DFT results

Compound	Case	Method	Remark	Result
Hf<sub>0.5</sub>Zr<sub>0.5</sub>O<sub>2</sub>:(La,F) in the polar Pca2₁ phase, 6.25% cation-site La and 3.12% anion-site F	zero pressure, single Hf<sub>15</sub>Zr<sub>15</sub>La<sub>2</sub>O<sub>62</sub>F<sub>2</sub> SQS realization, uniform (no nucleation or domain walls) switching through the tetragonal phase	HSE06 on r2SCAN+rVV10 geometries	not checked against measurements	polarisation switching barrier 48.8 meV per formula unit
polar orthorhombic (Pca21) Hf0.5Zr0.5O2 with Sc on 6.25% of the cation sites and compensating vacancies on 1.56% of the O sites	(111) film at -1% biaxial strain, one quasi-random Hf15Zr15Sc2O63 cell, lowest unconstrained path found for polarization reversal in 32 formula units	HSE06 on r2SCAN+rVV10 geometries	not checked against measurements	polarisation switching barrier 24.2 meV per formula unit
wurtzite AlN with Ca on 8.33% of the cation sites and V on 4.17% of the cation sites	stress-free, one quasi-random Al42Ca4V2N48 cell, lowest unconstrained path found for polarization reversal in 48 formula units	GGA-PBEsol	not checked against measurements	polarisation switching barrier 65.6 meV per formula unit
lanthanum- and aluminum-doped Pca2_1 HfO<sub>2</sub> with the two dopants on 3.12% and 3.12% of the cation sites respectively and 1.56% of the O sites vacant for charge compensation	zero stress, single Hf<sub>30</sub>LaAlO<sub>63</sub> SQS cell, homogeneous polarization switching with polar and spacer layers interchanged	HSE06 on r2SCAN+rVV10 geometries	not checked against measurements; may be too low, as this method's own top may lie elsewhere; another path to the same state is lower	polarisation switching barrier 39.2 meV per formula unit
wurtzite-type AlN with magnesium substituted on 16.7% and tantalum on 8.33% of the cation sites	fully relaxed, one Al<sub>36</sub>Mg<sub>8</sub>Ta<sub>4</sub>N<sub>48</sub> SQS, uniform switching through the layered hexagonal (P6_3/mmc) structure	LDA	not checked against measurements	polarisation switching barrier 103.2 meV per formula unit; ΔE(reversed − initial), same dopant site occupancy 6.4 meV per formula unit; ½ΔP on switching, c-axis component 127.8 μC/cm2
wurtzite Al0.75Sc0.25N with Y on 16.7% of the cation sites	(0001) film at +2% biaxial strain, one quasi-random Al28Sc12Y8N48 cell, lowest unconstrained path found for polarization reversal in 48 formula units	r²SCAN	not checked against measurements	polarisation switching barrier 36.7 meV per formula unit
polar orthorhombic (Pca21) ZrO2 with Sc on 6.25% of the cation sites and compensating vacancies on 1.56% of the O sites	(111) film at -2% biaxial strain, one quasi-random Zr30Sc2O63 cell, lowest unconstrained path found for polarization reversal in 32 formula units	r²SCAN	not checked against measurements; its saddle is one of uniform reversal	polarisation switching barrier 17.2 meV per formula unit
wurtzite GaN with Sc on 25% of the cation sites	(0001) film at 0% biaxial strain, one quasi-random Ga36Sc12N48 cell, uniform polarization reversal through the layered hexagonal structure	HSE06 on r2SCAN+rVV10 geometries	not checked against measurements	polarisation switching barrier 392.1 meV per formula unit
wurtzite-structure GaN with 16.7% of its cation sites occupied by Dy	stress-free, one Ga<sub>40</sub>Dy<sub>8</sub>N<sub>48</sub> SQS, most favourable unconstrained ferroelectric reversal path identified in a cell of 48 f.u.	HSE06 on r2SCAN+rVV10 geometries	not checked against measurements	polarisation switching barrier 84.5 meV per formula unit
polar orthorhombic (Pca21) Hf<sub>0.5</sub>Zr<sub>0.5</sub>O<sub>2</sub> with La on 6.25% of the cation sites and compensating vacancies on 1.56% of the O sites	(001) film, +1% biaxial strain, Hf<sub>15</sub>Zr<sub>15</sub>La<sub>2</sub>O<sub>63</sub> SQS cell, homogeneous polarization switching via Pbcm with O crossing the cation planes	HSE06 on r2SCAN+rVV10 geometries	not checked against measurements	polarisation switching barrier 173.2 meV per formula unit
layer-ordered wurtzite ZnO with Mg on 50% of cation sites, all in every second (0001) cation layer	mechanically free, Zn<sub>24</sub>Mg<sub>24</sub>O<sub>48</sub> cell, lowest of the unconstrained pathways found for reversing the polarization of 48 formula units	LDA	not checked against measurements; its saddle is one of uniform reversal	polarisation switching barrier 31.7 meV per formula unit
wurtzite GaN with B on 8.33% of the cation sites	(0001) film at -1% biaxial strain, one quasi-random Ga44B4N48 cell, uniform polarization reversal through the layered hexagonal structure	r2SCAN+rVV10	not checked against measurements	polarisation switching barrier 522.4 meV per formula unit; ΔE(reversed − initial), same dopant site occupancy -0.1 meV per formula unit
wurtzite AlN with Mg on 16.7% of the cation sites and Ta on 8.33% of the cation sites	(0001) film at +1% biaxial strain, one quasi-random Al36Mg8Ta4N48 cell, uniform polarization reversal through the layered hexagonal structure	GGA-PBEsol	not checked against measurements	polarisation switching barrier 214.4 meV per formula unit; ΔE(reversed − initial), same dopant site occupancy 6.3 meV per formula unit; ½ΔP on switching, c-axis component 120.6 μC/cm2
Hf<sub>0.5</sub>Zr<sub>0.5</sub>O<sub>2</sub>:Ce (Pca2₁, Ce on 18.8% of cation sites)	stress-free, one Hf<sub>13</sub>Zr<sub>13</sub>Ce<sub>6</sub>O<sub>64</sub> SQS, homogeneous ferroelectric reversal, oxygen shifting across the cation planes via the Pbcm phase	LDA	not checked against measurements	polarisation switching barrier 137.1 meV per formula unit; ΔE(reversed − initial), same dopant site occupancy 2.7 meV per formula unit; ½ΔP on switching, c-axis component 75.5 μC/cm2
polar orthorhombic (Pca21) ZrO<sub>2</sub> with Lu on 12.5% of the cation sites and compensating vacancies on 3.12% of the O sites	stress-free, one Zr<sub>28</sub>Lu<sub>4</sub>O<sub>62</sub> SQS, most favourable unconstrained ferroelectric reversal path identified in a cell of 32 f.u.	LDA	not checked against measurements	polarisation switching barrier 2.6 meV per formula unit
HfO<sub>2</sub>:(Ta,N) in the polar Pca2₁ phase, 6.25% cation-site Ta and 3.12% anion-site N	stress-free, one Hf<sub>30</sub>Ta<sub>2</sub>O<sub>62</sub>N<sub>2</sub> SQS, most favourable unconstrained ferroelectric reversal path identified in a cell of 32 f.u.	GGA-PBEsol	not checked against measurements	polarisation switching barrier 59.9 meV per formula unit
wurtzite-type AlN with calcium substituted on 8.33% and silicon on 8.33% of the cation sites	(0001) layer, -3% biaxial strain, one quasi-random Al<sub>40</sub>Ca<sub>4</sub>Si<sub>4</sub>N<sub>48</sub> structure, lowest polarization-inversion path found with no constraint on the path, 48 formula units	r2SCAN+rVV10	not checked against measurements	polarisation switching barrier 88.9 meV per formula unit
polar orthorhombic (Pca21) Hf<sub>0.5</sub>Zr<sub>0.5</sub>O<sub>2</sub> with Ca on 3.12% of the cation sites and compensating vacancies on 1.56% of the O sites	(001) epitaxial film, biaxial strain of -1%, alloy modelled by one Zr<sub>16</sub>Hf<sub>15</sub>CaO<sub>63</sub> SQS, spatially uniform switching where the spacer layers turn polar and the polar layers turn into spacers	LDA	not checked against measurements	polarisation switching barrier 52.0 meV per formula unit; ΔE(reversed − initial), same dopant site occupancy 22.4 meV per formula unit; ½ΔP on switching, c-axis component 54.3 μC/cm2
polar orthorhombic (Pca21) Hf0.5Zr0.5O2 with Gd on 12.5% of the cation sites, Ce on 6.25% of the cation sites and compensating vacancies on 3.12% of the O sites	stress-free, one quasi-random Hf13Zr13Gd4Ce2O62 cell, uniform polarization reversal with oxygen crossing the cation planes, through Pbcm	r²SCAN	not checked against measurements; the polar phase is strongly distorted; a more distorted form of the stress-free polar phase is lower	polarisation switching barrier 137.7 meV per formula unit; ΔE(reversed − initial), same dopant site occupancy 54.4 meV per formula unit; ½ΔP on switching, c-axis component 75.3 μC/cm2
HfO<sub>2</sub>:Ce (Pca2₁, Ce on 6.25% of cation sites)	(111) epitaxial film, biaxial strain of +1%, alloy modelled by one Hf<sub>30</sub>Ce<sub>2</sub>O<sub>64</sub> SQS, spatially uniform switching where the spacer layers turn polar and the polar layers turn into spacers	GGA-PBEsol	not checked against measurements; another path to the same state is lower	polarisation switching barrier 72.8 meV per formula unit
polar orthorhombic (Pca21) Hf0.5Zr0.5O2 with Si on 3.12% of the cation sites	stress-free, one quasi-random Zr16Hf15SiO64 cell, uniform polarization reversal through the tetragonal structure	LDA	not checked against measurements	polarisation switching barrier 31.3 meV per formula unit; ΔE(reversed − initial), same dopant site occupancy 0.2 meV per formula unit; ½ΔP on switching, c-axis component 53.0 μC/cm2
wurtzite GaN with Ca on 16.7% of the cation sites and Ti on 16.7% of the cation sites	stress-free, one quasi-random Ga32Ca8Ti8N48 cell, lowest unconstrained path found for polarization reversal in 48 formula units	HSE06 on r2SCAN+rVV10 geometries	not checked against measurements	polarisation switching barrier 67.2 meV per formula unit
wurtzite-structure Al<sub>0.67</sub>Sc<sub>0.33</sub>N with 16.7% of its cation sites occupied by B	(0001) layer, -3% biaxial strain, one quasi-random Al<sub>24</sub>Sc<sub>16</sub>B<sub>8</sub>N<sub>48</sub> structure, lowest polarization-inversion path found with no constraint on the path, 48 formula units	r2SCAN+rVV10	not checked against measurements; the path passes a structure below both polar states	polarisation switching barrier 22.6 meV per formula unit
polar orthorhombic (Pca21) ZrO<sub>2</sub> with Ca on 3.12% of the cation sites and compensating vacancies on 1.56% of the O sites	zero pressure, single Zr<sub>31</sub>CaO<sub>63</sub> SQS realization, uniform (no nucleation or domain walls) switching through the tetragonal phase	r2SCAN+rVV10	not checked against measurements	polarisation switching barrier 31.4 meV per formula unit; ΔE(reversed − initial), same dopant site occupancy 14.0 meV per formula unit; ½ΔP on switching, c-axis component 48.4 μC/cm2